First-principles data

| crystal | system | functional | remark | result |
|---|---|---|---|---|
| the reaction chd* → cyclo[CH2CHCHCHCHCH]* + H* on Rh(111) precovered with 3.0 CH2CHCH2 per nm² | 1.01 nm² cell, chd: 1,3-cyclohexadiene | r2SCAN+rVV10//rev-vdW-DF2 | the same calculation in rev-vdW-DF2 missed its lab check on clean surfaces' barriers; the layer rearranges into a higher form than its reference, and a lower one may exist; the barrier may be too high, as the path starts above the reactants' lowest state; the slab's lower magnetic state isn't used | activation energy from the adsorbed reactant 0.37 eV |
| excess oxygen atom in a-ZrB2 | single supercell, lowest-energy position, d(Zr) = 2.07, 2.08, 2.08, 2.10 Å | DFT (r2SCAN) | a learned potential made the glass | O vib. freq. (lowest of 3, fixed host) 431 cm⁻¹; vibrational wavenumber of O in the frozen host (intermediate of three modes) 510 cm⁻¹; highest of the three O vibrational frequencies with host atoms fixed 600 cm⁻¹ |